1. MoS₂ monolayer with S partially exchanged for Cl (1.4 × 10¹⁴ cm⁻²), recoil ejection of Cl from the surface, kick along the outward normal to the Cl atom, which has 3 Cl-Mo bonds to the surface and is outermost, 1.40 nm² cell at 0 K: r2SCAN molecular dynamics (remark: not checked against measurements) estimated outward kinetic energy Ek retained by the chlorine atom after ejection by a recoil of 3.235 eV 0.21 eV, estimated outward kinetic energy Ek retained by the chlorine atom after ejection by a recoil of 4.45 eV 1.38 eV